Calculated properties

* monoclinic HfO2(010) sandwiched between TiN(001) electrodes, Hf atom (bonded to 6 O at 2.14 to 2.48 Å and 1 Hf at 3.08 Å; 2.1 Å from the defect's centre; 3.1 Å into the monoclinic HfO2(010) from the electrode's outer plane) at an O vacancy (4.4 Å into the monoclinic HfO2(010) from the electrode's outer plane) in a stack: r2SCAN ΔSCF (remark: atoms' shifts narrowly missed their lab check; one small model of the interface; the stack has a lower, rebuilt form; the oxide's binding energies are probably too high) Hf 4f chemical shift with respect to HfF4 vapour (solid's binding energy from the Fermi level, vapour's from the vacuum level) -9.27 eV